{"compound": "ZB Al0.83Sc0.17N containing 4.17% gadolinium (cation basis)", "system": "fully relaxed, single Al38Sc8Gd2N48 SQS", "method": "r²SCAN+rVV10", "cell volume per cation [Å3]": 22.59}
{"compound": "Σ31 (651)[-111] symmetric tilt grain boundary in bcc Nb", "method": "r²SCAN", "remark": "may depend on the cell's size", "nearest-neighbour Nb–Nb spacing (minimum) [Å]": 2.56}